DFT results

a-InGaZnO (In:Ga:Zn = 2:1:2), O atom (bonded to 1 In and 3 Zn; 3.04 Å from the defect) at interstitial H (charge -1; as H on metal; nearest metals In at 1.9 Å, In at 2.0 Å, Zn at 3.1 Å, Zn at 3.2 Å and In at 3.3 Å) by HSE06 on r²SCAN geometries (remark: such values missed their lab check; a learned potential made the glass; the structure isn't a minimum in HSE06; usually not the lowest form at this charge) → nuclear quadrupole coupling constant C_Q of ¹⁷O 1.14 MHz
cubic CoSi2 (space group #225), freestanding 2.45-nm-thick (111)-oriented thin film, 24-atomic-layer slab, Si-terminated on both sides, unrelaxed spacing of 0.77 Å to the subsurface Co layer, T = 300 K, transport along [10-1], projected onto atomic spheres by DFT (r2SCAN) → fraction of the ballistic conductance carried by layer 1 from the top (Si) 2.2 %, fraction of the ballistic conductance carried by layer 2 from the top (Co) 12.0 %, fraction of the ballistic conductance carried by layer 3 from the top (Si) 1.5 %, fraction of the ballistic conductance carried by layer 4 from the top (Si) 1.3 %, fraction of the ballistic conductance carried by layer 5 from the top (Co) 9.3 %, fraction of the ballistic conductance carried by layer 6 from the top (Si) 1.3 %
low-k organosilicate glass (SiCOH) with a 1:3 CH3:Si ratio (Si30C10O55H30 supercell), reaction Si-CH3 + HF → Si-F + CH4 of one molecule with one Si-CH3 bond, scission of a representative 1.84 Å bond, with 3 O and 1 C around the attacked silicon and 3 H and 1 Si around the leaving carbon, whose other bonds lie 111°, 111° and 111° from it by transition-state theory on r²SCAN+rVV10 (remark: not checked against measurements; the glass is a bond-switching model; may be several orders of magnitude too high; no tunnelling or back reaction) → lg k at 25 °C (rate constant k in s⁻¹, reactant molecule already beside the bond) -19.2, log10 of the reaction rate per bond in s⁻¹ at 25 °C, in equilibrium with the gas at 1 bar -19.2
bare amorphous InGaZnO4, surface Zn atom (bonded to 3 O, and to Cl of the adsorbate; 1.7 Å below the adsorbate-free surface's top heavy atom) beside reacted SiH2Cl2 (split into ClH2Si (on O and Zn) and Cl (on Ga)), coverage 0.86 per nm² by r²SCAN ΔSCF on r²SCAN+rVV10 geometries (remark: its lab check passed, but had no case like this; one small patch, and a learned potential made the glass; other products may be lower) → Zn 2p3/2 relative binding energy (substrate line set to zero) 0.51 eV, ΔBE_initial(Zn 2p3/2) vs. substrate peak 0.42 eV, final-state (screening) contribution to the Zn 2p3/2 binding energy shift from the substrate line 0.09 eV
CH2C(O)CHO + O → CH2C(O)CO + OH reaction with all species adsorbed on Cu(111) by r²SCAN+rVV10//rev-vdW-DF2 (remark: not checked against measurements) → ΔrE for separately adsorbed species -0.05 eV
a-InGaZnO (In:Ga:Zn = 1:2:1), Zn atom (bonded to 4 O; 3.64 Å from the defect) at an O vacancy (charge +2; the missing O was bonded to 1 In, 1 Ga and 1 Zn; nearest metals Zn at 2.1 Å, Ga at 2.7 Å, In at 2.9 Å, Zn at 3.4 Å and Ga at 3.5 Å) by HSE06 on r²SCAN geometries (remark: such values missed their lab check; a learned potential made the glass; includes a lasting rearrangement of the glass) → nuclear quadrupole coupling constant C_Q of ⁶⁷Zn 20.1 MHz
HF2⁻ attack on a Si(CH3)3-NHSiH3 cluster representing SiCN with Si–N bond rupture in aqueous medium, with 3 extra explicit water molecules and 1 M etchant, via an associative route by ωB97M-V/C-PCM//B3LYP-D4 (remark: this method missed its lab check; ωB97M-V's Si-N barriers are far below those from measured etch rates) → largest free energy barrier at 25 °C measured from the reactants or any preceding minimum 94.0 kJ/mol, log10 of the Eyring rate constant per bond (s⁻¹) at 25 °C and 1 M etchant -3.7
hydroxylated monoclinic HfO2(-111), with 2.3 terminal OH and 2.3 bridging OH per nm², C atom (in CH3O3S; bonded to 3 H and S) of the adsorbed product of the step OH* + MeSO3H → O3SMe* + H2O, coverage 0.76 per nm² by r²SCAN+rVV10 (remark: the product may have lower forms) → bonded C–H distance 1.09 Å, bonded C–S distance 1.76 Å, height z (z = 0 at the top heavy atom of the adsorbate-free surface) 2.4 Å
a-Al2O3 with an OH site density of 7.2 sites/nm², reaction O-H* + HfCl4 → O-HfCl3* + HCl at a full inhibitor layer of acetylacetone (enol) (bound by Hacac + OH* → C5H7O2* + H2O; 3.6 per nm²), cell footprint 1.11 nm², gas pressure set to 10 Pa by transition-state theory on r²SCAN+rVV10 (remark: not checked against measurements; one patch of a glass that a learned potential made; the slab has a lower form; with estimated vibrations) → log10 of the site-normalised net rate (s⁻¹) at 150 °C, parallel reactions not considered -14.0, log10 of the site-normalised net rate (s⁻¹) at 250 °C, parallel reactions not considered -8.8, log10 of the site-normalised net rate (s⁻¹) at 350 °C, parallel reactions not considered -6.1
clean (110) surface of tungsten, reaction Zr(NMe2)4 → Zr(NMe2)3* + NMe2* (Zr(NMe2)4 = tetrakis(dimethylamido)zirconium) at a full inhibitor layer of bis(dimethylamino)dimethylsilane (bound by SiMe2(NMe2)2 → SiC4H12N* + C2H6N*; 1.3 per nm²), cell footprint 1.48 nm², gas pressure set to 10 Pa by transition-state theory on rev-vdW-DF2//r²SCAN+rVV10 (remark: not checked against measurements; the inhibitors move aside, over an unknown barrier; with estimated vibrations) → log k (base 10, k in s⁻¹) for the surface reaction from the adsorbed state at 250 °C -10.2
gas-phase dissociative electron attachment e⁻ + AlCpH2 → AlCpH + H⁻ by B2GP-PLYP-D3(BJ)//ωB97X-D3(BJ) (remark: not checked against measurements) → 0 K thermochemical threshold energy 2.76 eV
bare MgO(100), C atom (bonded to H and 2 C; one of 5 alike) of intact adsorbed aniline, coverage 0.71 per nm² by r²SCAN ΔSCF on r²SCAN+rVV10 geometries (remark: not checked against measurements) → core-level C 1s binding-energy shift (relative to C bonded to H and 2 C in gaseous aniline, 1.39 and 1.40 Å from its heavy neighbours) -0.25 eV, initial-state part of the C 1s shift (relative to C bonded to H and 2 C in gaseous aniline, 1.39 and 1.40 Å from its heavy neighbours) 0.67 eV, final-state (screening) part of the C 1s shift (relative to C bonded to H and 2 C in gaseous aniline, 1.39 and 1.40 Å from its heavy neighbours) -0.92 eV
a-InGaZnO (In:Ga:Zn = 4:2:3), O atom (bonded to 2 In and 2 Ga; 3.20 Å from the defect) at an O vacancy holding one H (charge -1; as H on metal; the missing O was bonded to 1 In, 1 Ga and 2 Zn; nearest metals In at 1.4 Å, In at 2.1 Å, In at 2.1 Å, Zn at 3.0 Å and Ga at 3.4 Å) by DFT (r2SCAN) (remark: not checked against measurements; a learned potential made the glass; metals trap two of the electrons, and in HSE06 such forms are almost never as stable as charge +1; without the cell's charged background, about 0.2 eV higher per unit of positive charge; with the core hole its sign may differ) → O 1s binding energy shift in the initial-state approximation, relative to the O mean in the pristine film -0.38 eV, initial-state O 1s core-level binding energy shift relative to the same atom in the defect-free structure 0.04 eV
surface step CH2C(CH)CH2(ads) → CH2C(CH)CH(ads) + H(ads) on CsCl-structured RuSi(110) with mixed Ru/Si termination by RPBE//rev-vdW-DF2 → activation energy from the adsorbed reactant 1.08 eV
hexagonal NbAu2 (space group #191), orientation-averaged, single crystal, diffuse surface scattering (p = 0) by PBEsol + a Boltzmann size-effect model (remark: not checked against measurements; its bulk resistivity comes from a calculation that missed its lab check; the phonons aren't converged; the lattice has imaginary phonons at 295 K in one or more functionals) → thin-film resistivity at 295 K and 5 nm thickness 41.0 micro-ohm cm, thin-film resistivity at 295 K and 10 nm thickness 30.5 micro-ohm cm, thin-film resistivity at 295 K and 20 nm thickness 24.8 micro-ohm cm, thin-film resistivity at 295 K and 50 nm thickness 21.3 micro-ohm cm
cation-codoped polar orthorhombic HfO2 containing Sc (9.38% of cation sites) and P (9.38% of cation sites), zero stress, single Hf26Sc3P3O64 SQS, single domain, axis 1 ∥ long axis, axis 3 ∥ P (fluorite reference) by DFT (PBEsol) (remark: not checked against measurements) → e31 piezoelectric coefficient -1.55 C/m², e32 piezoelectric coefficient -1.42 C/m², e15 piezoelectric coefficient -0.14 C/m², e24 piezoelectric coefficient 0.71 C/m²